Computed values

r²SCAN+rVV10 predicts that wurtzite AlN with Ca on 16.7% of the cation sites and Si on 16.7% of the cation sites ((0001) film at +2% biaxial strain, one quasi-random Al32Ca8Si8N48 cell, lowest unconstrained path found for polarization reversal in 48 formula units) has a transition-state cell volume normalised by the number of cation sites of 22.78 Å^3, a c/a at the transition state of 1.541 and a computed Eg (at the transition state) of 2.88 eV. r²SCAN+rVV10 gives polar orthorhombic (Pca21) HfO2 with Mg on 6.25% of the cation sites and compensating vacancies on 3.12% of the O sites (clamped to the polar phase's (111) plane at 0% biaxial strain, in its own lowest orientation, one quasi-random Hf30Mg2O62 cell) a volume per cation of 33.08 Å^3 and a mean in-plane stress (tensile positive) of 0.1 GPa. r²SCAN+rVV10 predicts that layered hexagonal Zn0.67Mg0.33O alloyed with Ca (8.33% of the cation sublattice), flat layers imposed (fully relaxed Zn28Mg16Ca4O48 supercell, one special quasi-random structure) has a volume per cation of 22.95 Å^3 and a c/a of 1.253. r²SCAN+rVV10 predicts that rock salt Al0.75Sc0.25N with As on 8.33% of the anion sites (fully relaxed Al36Sc12N44As4 supercell, one special quasi-random structure) has a volume per cation of 20.32 Å^3. r²SCAN+rVV10 gives antipolar orthorhombic (Pbca) ZrO2 with Sr on 3.12% of the cation sites, compensating vacancies on 1.56% of the O sites and uncompensated vacancies on 3.12% of the O sites (stress-free, one quasi-random Zr31SrO61 cell) a volume per cation of 33.74 Å^3. r²SCAN+rVV10 gives (Mg, Zr)-codoped w-Al0.75Sc0.25N with Mg on 4.17% and Zr on 4.17% of cation sites (no applied stress, one quasirandom Al32Sc12Zr2Mg2N48 supercell, single-domain homogeneous reversal by way of the h-BN-type structure) a transition-state cell volume normalised by the number of cation sites of 22.00 Å^3, a c/a at the transition state of 1.293 and a computed Eg (at the transition state) of 2.18 eV. r²SCAN+rVV10 gives layered hexagonal ZnS alloyed with Mg (41.7% of the cation sublattice), flat layers imposed (fully relaxed Zn28Mg20S48 supercell, one special quasi-random structure) a volume per cation of 39.95 Å^3 and a c/a of 1.351. r²SCAN+rVV10 gives non-polar orthorhombic (Pbcn) HfO2 with Ca on 3.12% of the cation sites and W on 3.12% of the cation sites (stress-free, one quasi-random Hf30CaWO64 cell) a volume per cation of 36.53 Å^3. r²SCAN+rVV10 gives scandium-doped Hf0.5Zr0.5O2 in the polar Pca2_1 phase, Sc on 12.5% of cation sites with compensating V_O on 3.12% of O sites (coherent with the (111) plane of the polar phase at 0% biaxial strain, in its own most stable orientation, one SQS supercell (Hf14Zr14Sc4O62)) a volume per cation of 33.49 Å^3 and a mean in-plane stress (tensile positive) of 0.6 GPa. r²SCAN+rVV10 gives polar orthorhombic (Pca21) Hf0.5Zr0.5O2 with Y on 6.25% of the cation sites and Ta on 6.25% of the cation sites ((001) film at -2% biaxial strain, one quasi-random Hf14Zr14Y2Ta2O64 cell, uniform polarization reversal with oxygen crossing the cation planes, through Pbcm) a transition-state cell volume normalised by the number of cation sites of 32.50 Å^3 and a computed Eg (at the transition state) of 4.06 eV. r²SCAN+rVV10 predicts that polar orthorhombic (Pca21) HfO2 with Gd on 6.25% of the cation sites and compensating vacancies on 1.56% of the O sites ((111) film at 0% biaxial strain, one quasi-random Hf30Gd2O63 cell, uniform polarization reversal with oxygen crossing the cation planes, through Pbcm) (remark: 4f levels left out) has a transition-state cell volume normalised by the number of cation sites of 33.05 Å^3 and a computed Eg (at the transition state) of 3.86 eV. r²SCAN+rVV10 predicts that wurtzite-type AlN doped with silicon on 8.33% of the cation sites and carbon on 8.33% of the anion sites (fully relaxed, one Al44Si4C4N44 SQS, lowest unconstrained polarization switching pathway found for 48 f.u.) has a transition-state cell volume normalised by the number of cation sites of 21.18 Å^3, a c/a at the transition state of 1.624 and a computed Eg (at the transition state) of 3.88 eV. r²SCAN+rVV10 gives strontium-doped Hf0.5Zr0.5O2 in the polar Pca2_1 phase, Sr on 3.12% of cation sites with compensating V_O on 1.56% of O sites ((111)-oriented film at -3% epitaxial strain, biaxial, one Zr16Hf15SrO63 special quasirandom structure, uniform switching through the Pbcm phase, oxygen ions passing through the cation planes) a transition-state cell volume normalised by the number of cation sites of 32.15 Å^3 and a computed Eg (at the transition state) of 3.92 eV. r²SCAN+rVV10 gives Zn0.67Mg0.33O in the NaCl (B1) structure with 12.5% lanthanum on the metal sites and compensating metal vacancies on 6.25% of them (fully relaxed Zn23Mg16La6O48 supercell, one special quasi-random structure) a volume per cation of 21.40 Å^3. r²SCAN+rVV10 gives nonpolar layered hexagonal Al0.75Sc0.25N with its layers held flat and silicon substituting for 4.17% of the cations and carbon for 4.17% of the anions (fully relaxed Al34Sc12Si2C2N46 supercell, one special quasi-random structure) a volume per cation of 21.21 Å^3 and a c/a of 1.260. r²SCAN+rVV10 gives polar orthorhombic (Pca21) HfO2 with La on 3.12% of the cation sites and H on 1.56% of the anion sites (stress-free, one quasi-random Hf31LaO63H cell, uniform polarization reversal with the polar and spacer layers swapping roles) (remark: another path to the same state is lower) a transition-state cell volume normalised by the number of cation sites of 35.44 Å^3 and a computed Eg (at the transition state) of 5.13 eV.